According to AM05, a neutral Ge vacancy in Ti4Co7Ge6 in Im-3m (34-atom cell, from the pure elements) (remark: doubtful: it includes the strain energy of another functional's geometry) has an energy of formation of 3.13 eV. At the PBEsol level, neutral V_Hg (site 1 of 4) in Hg8STe7 in Fmm2 (32-atom cell, from the pure elements) shows an energy of formation of 1.35 eV. At the PBEsol level, neutral Zn_Pt (7-fold site) in Ba3Pt4Zn7 in P-1 (28-atom cell, from the pure elements) shows an energy of formation of 1.46 eV. At the r2SCAN level, neutral V_As (site 2 of 2) in In3PAsSb in Pm (24-atom cell, from the pure elements) shows an energy of formation of 2.58 eV. According to PBEsol, neutral C_i in RhZn2Ga in P6_3/mmc (32-atom cell, from the pure elements) (remark: doubtful) has an energy of formation of 1.55 eV. At the r2SCAN level, neutral O_i in TaW3MoN5 in P3m1 (40-atom cell, from the pure elements) shows an energy of formation of 3.78 eV. At the HSE06 level, neutral Hf_i in Hf3Pd4Bi2Sb2 in Fmm2 (33-atom cell, from the pure elements) (remark: doubtful: it includes the strain energy of another functional's geometry) shows an energy of formation of 0.99 eV. According to TM, neutral V_Cd (site 1 of 2) in MgCd3O4 in Cmmm (32-atom cell, from the pure elements) has an energy of formation of 3.44 eV.